Calculated properties

Within HSE06, HfSc3Zn2Al6 (R3m, no. 160) (remark: doubtful: it includes the strain energy of another functional's geometry) is found to have an energy of mixing from Sc2ZnAl3 and Hf2ZnAl3 in the R-3m structure of 12.69 meV/atom.